Simulation summary

formula & functional & interface energy per unit area [J m-2] \\
\hline
Rh$_{2}$Si on CdS(0001) & DFT-r2SCAN & 1.25 \\
Ti on AlGaAs2(001) & DFT-r2SCAN & -0.620 \\
Be on InP(100) & DFT-r2SCAN & 1.44 \\
ScAs on BeTe(001) & DFT-r2SCAN & 0.512 \\
TiSi$_{2}$ on CdSe(10$\bar{1}$0) & DFT-r2SCAN & 0.836 \\
Au on ZnS(110) & DFT-r2SCAN & 1.05 \\
Nb on Si(001) & DFT-r2SCAN & -0.592 \\
TaSi2 on Ga2AsSb(001) & DFT-r2SCAN & 1.54 \\
YGe on Ge(110) & DFT-r2SCAN & 0.744 \\
Ba on Si(100) & DFT-r2SCAN & -0.447 \\
Ir on GaAs(100) & DFT-r2SCAN & 1.18 \\
Eu on Ga$_{2}$AsSb(001) & DFT-r2SCAN & -3.41 \\
Mo on GaP(110) & DFT-r2SCAN & 1.17 \\
PtGe on InGaAs$_{2}$(110) & DFT-r2SCAN & 0.752 \\
HfGe$_{2}$ on SiGe(100) & DFT-r2SCAN & 1.03 \\
Zn on GaSb(110) & DFT-r2SCAN & 0.636 \\
Os on BeTe(110) & DFT-r2SCAN & 2.33 \\
Ti$_{2}$AlN on CdSe(0001) & DFT-r2SCAN & -1.25 \\
ZrN on Si(100) & DFT-r2SCAN & 1.99 \\
PtGe on CdSe(0001) & DFT-r2SCAN & 0.921 \\
Al on Si(110) & DFT-r2SCAN & 1.05 \\
HfSi$_{2}$ on Si(100), with segregated Te & DFT-r2SCAN & 1.11 \\
RhSi on SiGe(100) & DFT-r2SCAN & 1.19 \\
CaSi on ZnSe(110) & DFT-r2SCAN & -1.74 \\
WGe$_{2}$ on GaAs(100) & DFT-r2SCAN & 1.28 \\
Y$_{3}$Si$_{5}$ on InGaAs$_{2}$(110) & DFT-r2SCAN & -0.0504 \\